DD-RSH-CAM with spin-orbit coupling gives CdAl4As4S (space group R3m, rhombohedral) a calculated bandgap of 2.34 eV.

r2SCAN+rVV10 gives the cesium mercury fluoride Cs2HgF4 (space group I4/mmm, tetragonal) a calculated bandgap of 2.49 eV.

DFT-HSE06 gives the aluminum tin oxide Al4SnO7 (space group Pmn2_1, orthorhombic) a calculated bandgap of 4.67 eV.

DFT-HSE06 gives the magnesium molybdenum oxide Mg4Mo2O9 (space group C2/c, monoclinic) a calculated bandgap of 1.84 eV.

r2SCAN+rVV10 predicts that the bismuth gallium selenide Bi2GaSe4 (space group R-3m, rhombohedral) has a calculated bandgap of 0.00 eV.

DFT-r2SCAN gives AuSiP (space group R3m, rhombohedral) a calculated bandgap of 1.08 eV.

r2SCAN+rVV10 gives Y4SiTe3 (space group Cmmm) a calculated bandgap of 0.00 eV.

r2SCAN+U predicts that Mg3(AsO4)2 (space group Cmce, orthorhombic) has a calculated bandgap of 3.84 eV.

DFT-HSE06 gives HgAu2SnTe3S (space group Cm, monoclinic) a calculated bandgap of 0.48 eV.

DFT-r2SCAN gives tetragonal SrBi2Ta2O9 a calculated bandgap of 2.70 eV. Measurements on SrBi2Ta2O9 (Cmc21) find a band gap of 3.94 eV (photoconductivity).

DFT-r2SCAN predicts that intermetallic CaPd3Ga2 (space group P6/mmm, hexagonal) has a calculated bandgap of 0.00 eV.

DFT-HSE06 gives Sb2(SeO3)3 (space group P21/c) a calculated bandgap of 4.54 eV.

DFT-r2SCAN predicts that the calcium tin oxide Ca2SnO4 (space group Pbam, orthorhombic) has a calculated bandgap of 3.52 eV. When Ca2SnO4 (Pbam) is measured, the band gap is 5.05 eV.

G0W0 with spin-orbit coupling predicts that the bismuth scandium indium oxide BiSc16In15O48 (space group R3, rhombohedral) has a calculated bandgap of 4.10 eV.

DFT-HSE06 predicts that the mercury cadmium zinc telluride Hg2Cd2ZnTe5 (space group I-4m2, tetragonal) has a calculated bandgap of 0.88 eV.

DFT-HSE06 predicts that the iron hafnium zirconium oxide FeHf14ZrO32 (space group P1, triclinic) has a calculated bandgap of 1.65 eV.

r2SCANh predicts that Cu16Ga16Te16SeS15 (space group P1, triclinic) has a calculated bandgap of 1.59 eV.

r2SCAN+rVV10 predicts that Y4AsTe3 (space group R-3m, rhombohedral) has a calculated bandgap of 0.00 eV.

HSEsol gives the barium gallium oxide Ba4Ga6O13 (space group Iba2, orthorhombic) a calculated bandgap of 4.49 eV.

DD-RSH-CAM predicts that K2Ca2Si2O7 (space group P-31m, trigonal) has a calculated bandgap of 8.86 eV.

DFT-r2SCAN predicts that the bismuth indium oxide BiInO4 (space group P2_1/c, monoclinic) has a calculated bandgap of 0.19 eV.

DFT-HSE06 gives the strontium calcium arsenide SrCa2As2 (space group P-3m1, trigonal) a calculated bandgap of 2.19 eV.

evGW0 gives BaTi6O13 (space group P-1) a calculated bandgap of 4.87 eV.

DFT-r2SCAN gives LiVF6 (space group C2/m) a calculated bandgap of 3.43 eV.